{"formula": "Pm(0001) (P6_3/mmc)/PbSe(100) (Fm-3m) interface", "xc": "r²SCAN+rVV10", "remark": "this method failed a lab check: work of separation", "work of separation per unit area [J/m2]": 2.01}
{"formula": "As2O5(100) (P2_12_12_1) on top of ZnGa2Te4(100) (I-4)", "xc": "r²SCAN+rVV10 with HSE06 band edges", "valence band step from ZnGa2Te4 to As2O5 [eV]": -3.55, "conduction band step from ZnGa2Te4 to As2O5 [eV]": -1.30}
{"formula": "BaTiO3/BaSnO3 on SrSnO3(001)", "xc": "a dielectric-dependent hybrid with spin–orbit coupling", "valence band step from BaSnO3 to BaTiO3 [eV]": 0.824, "calculated band gap Eg of BaTiO3 [eV]": 3.11, "calculated band gap Eg of BaSnO3 [eV]": 3.46}
{"formula": "TmIn3(111) (Pm-3m)/InGaN2(010) (Pmc2_1) [wurtzite (10-10)] stack", "xc": "r²SCAN+rVV10 with HSE06 band edges", "remark": "this method failed a lab check: a barrier's change between two metals on one substrate; 4f levels left out", "n-SBH [eV]": 0.00579, "p-SBH [eV]": 1.59}
{"formula": "TaMoN(001) (P4/nmm)/TbNiSb(110) (F-43m) interface, lattice match 3", "xc": "r²SCAN+rVV10", "remark": "this method failed a lab check: work of separation", "work of separation per unit area [J/m2]": 1.43}
{"formula": "MoTe2(0001) (P6_3/mmc)/SrN2O6(111) (Pa-3) interface", "xc": "r²SCAN+rVV10", "work of separation per unit area [J/m2]": 0.197, "shortest interatomic distance across the interface [Å]": 3.30, "dipole-induced potential shift at the interface [eV]": -0.164}
{"formula": "SiTe2(0001) (P-3m1)/AlGaAs2(112) (P-4m2) [zincblende (110)] interface", "xc": "r²SCAN+rVV10", "remark": "this method failed a lab check: work of separation", "work of separation per unit area [J/m2]": 0.316}
{"formula": "interface of Al0.9375Ga0.0625As0.8125P0.1875 with GaAs, coherently strained to (001)-oriented GaAs", "xc": "HSE06 with spin–orbit coupling", "conduction band step from Al0.9375Ga0.0625As0.8125P0.1875 to GaAs [eV]": -0.0315, "valence band step from GaAs to Al0.9375Ga0.0625As0.8125P0.1875 [eV]": -0.621, "calculated band gap Eg of Al0.9375Ga0.0625As0.8125P0.1875 [eV]": 1.96, "calculated band gap Eg of GaAs [eV]": 1.30}
{"formula": "Si(110) (Fd-3m)/MoO3(100) (Pnma) interface", "xc": "r²SCAN+rVV10", "work of separation per unit area [J/m2]": 1.68, "shortest interatomic distance across the interface [Å]": 1.63, "dipole-induced potential shift at the interface [eV]": -1.61}
{"formula": "FeMn3P4", "sg": "Pm", "xc": "r2SCAN meta-GGA", "ΔEf [eV per atom]": -0.53}
{"formula": "monolayer BiOI on Cd(0001)", "xc": "r²SCAN+rVV10 with HSE06 band edges", "remark": "this method failed a lab check: a barrier's change between two contacts, against spectra", "n-SBH [eV]": -0.465, "p-SBH [eV]": 2.52}
{"formula": "Ca(100) (Fm-3m)/Cu(100) (Fm-3m) interface, lattice match 2", "xc": "r²SCAN+rVV10", "work of separation per unit area [J/m2]": 1.85, "shortest interatomic distance across the interface [Å]": 2.63, "work function difference (Ca minus Cu) [eV]": -1.73}
{"formula": "Ni3Ge(100) (Pm-3m)/SrTiO3(100) (Pm-3m) stack", "xc": "r²SCAN+rVV10 with HSE06 band edges", "remark": "this method failed a lab check: a barrier's change between two metals on one substrate", "n-SBH [eV]": 0.432, "p-SBH [eV]": 2.90}
{"formula": "Hf2TiN2", "sg": "Immm", "xc": "r2SCAN meta-GGA", "mean atomic volume [Å³ per atom]": 13.0}
{"formula": "vertical SrFI/GeS heterostructure of monolayers", "xc": "r²SCAN+rVV10 with HSE06 band edges", "remark": "this method failed a lab check: barrier for holes", "valence band step from SrFI to GeS [eV]": 1.76}
{"formula": "BaO2(110) (I4/mmm) on top of TiO2(110) (P4_2/mnm)", "xc": "r²SCAN+rVV10 with HSE06 band edges", "valence band step from TiO2 to BaO2 [eV]": 1.74, "conduction band step from TiO2 to BaO2 [eV]": 2.23}
{"formula": "GeO2(110) (P4_2/mnm)/TiO2(100) (P4_2/mnm) interface, lattice match 4", "xc": "r²SCAN+rVV10", "work of separation per unit area [J/m2]": 0.478, "shortest interatomic distance across the interface [Å]": 2.28, "dipole-induced potential shift at the interface [eV]": -0.777}
{"formula": "interface of Al0.875In0.125N with Ga0.75Al0.25N, coherently strained to (0001)-oriented GaN", "xc": "HSE06 with spin–orbit coupling", "conduction band step from Al0.875In0.125N to Ga0.75Al0.25N [eV]": -0.354, "calculated band gap Eg of Al0.875In0.125N [eV]": 4.34, "calculated band gap Eg of Ga0.75Al0.25N [eV]": 3.68}
{"formula": "Ni3Ge(100) (Pm-3m)/Bi2GeO5(100) (Cmc2_1) stack", "xc": "r²SCAN+rVV10 with HSE06 band edges", "remark": "this method failed a lab check: a barrier's change between two metals on one substrate", "n-SBH [eV]": 0.586, "p-SBH [eV]": 2.95}
{"formula": "MoO3(100) (Pnma)/HfS2(0001) (P-3m1) interface", "xc": "r²SCAN+rVV10", "work of separation per unit area [J/m2]": 0.175, "shortest interatomic distance across the interface [Å]": 3.04, "dipole-induced potential shift at the interface [eV]": 0.419}
{"formula": "Sc2O3(110) (bixbyite type)–Pd(001) interface", "xc": "r²SCAN+rVV10", "interfacial distance [Å]": 2.00}
{"formula": "K2O(111) (Fm-3m)/Na2S(111) (Fm-3m) interface", "xc": "r²SCAN+rVV10", "work of separation per unit area [J/m2]": 0.777, "shortest interatomic distance across the interface [Å]": 2.29, "dipole-induced potential shift at the interface [eV]": -0.556}
{"formula": "PrHg(100) (Pm-3m)/MgAs4(100) (P4_12_12) stack, lattice match 3", "xc": "r²SCAN+rVV10 with HSE06 band edges", "remark": "this method failed a lab check: a barrier's change between two metals on one substrate; 4f levels left out", "n-SBH [eV]": 0.652, "p-SBH [eV]": 0.751}
{"formula": "bilayer LiNH3I", "xc": "r²SCAN+rVV10", "remark": "this method failed a lab check: normal stiffness", "perpendicular interlayer spring constant per unit area (k⊥) [GPa/nm]": 39.9}